Calculated properties

formula  symmetry  method  result
IrPt₂O₆  C2/m  r²SCAN+rVV10  elastic constant (C11) 164 GPa; elastic constant (C12) 90.9 GPa; elastic constant (C13) 113 GPa; elastic constant (C22) 387 GPa; elastic constant (C23) 74.8 GPa; elastic constant (C33) 144 GPa
In₂AuCa₃  P4/mmm  r²SCAN  nearest neighbours (Ca–Au) 3.15 Å; nearest neighbours (Ca–In) 3.30 Å
NiLuGe₂  Immm  r²SCAN  mean interband ε2 from 800 to 2500 nm 26
β-Al₉Mn₃Si  -  r²SCAN  states at the Fermi level 0.38 per eV per atom